crystal; method; remark; κ_AF(300 K) [W m⁻¹ K⁻¹]; thermal diffusivity at 300 K [mm²/s]
(HfO₂)₀.₆₄₄(La₂O₃)₀.₁₃(SrO)₀.₁₂₄(SiO₂)₀.₁₀₂ glass; r2SCAN+rVV10; "a learned potential made the glass; this method failed its lab check; its conductivities tend to be low"; 0.709; 0.310
(SiO₂)₀.₈₆₄(Na₂O)₀.₁₃₆ glass; r2SCAN+rVV10; "a learned potential made the glass; the cells have voids; this method failed its lab check; its conductivities tend to be low"; 0.876; 0.486
amorphous Sn79Si21 oxide; r2SCAN+rVV10; "a learned potential made the glass; this method failed its lab check; its conductivities tend to be low"; 0.676; 0.291
SiO₁.₄₃N₀.₃₈ glass; r2SCAN+rVV10; "a learned potential made the glass; this method failed its lab check; its conductivities tend to be low"; 0.916; 0.544